DFT results

r²SCAN predicts that Mo in an interstitial position (Moᵢ) in m-HfO₂ (net magnetization 1 μB (q = +1), 0 μB (q = 0)) (remark: the spin is unsure; the host also self-traps holes; such values missed their lab check) has an emission width at 0 K (hole capture at charge 0) of 0.46 eV.

HSE06 predicts that Au on Si's site next to In on Si's site in diamond cubic Si (space group Fd-3m) (net spin 1 μB at charge +1 and 2 μB at charge 0) (remark: the spin is unsure; such values missed their lab check) has an emission width at 0 K (electron capture at charge +1) of 0.08 eV and an emission width at 0 K (hole capture at charge 0) of 0.05 eV.